DFT results

Q: What does DFT (r2SCAN) give for Cu2Li2NbNi9Sb4 in I4/mmm, tetragonal?
A: The G is 39 GPa and the Young's modulus (Y) is 103 GPa.